compound  case  theory  remark  ¹⁷O NMR quadrupolar coupling parameter C_Q [MHz]
InGaZnO4 quenched into the amorphous state at 3 K ps⁻¹  O atom (bonded to 3 In and 1 Ga; to 2 In and 1 Ga without the defect; 2.58 Å from the defect) at an O vacancy holding one H (charge +1; as H on metal; the missing O was bonded to 2 Ga and 1 Zn; nearest metals Ga at 1.8 Å, Ga at 2.0 Å, Zn at 2.7 Å, Zn at 2.9 Å and Zn at 3.2 Å)  LAK on r²SCAN geometries  such values missed their lab check; a learned potential made the glass  3.15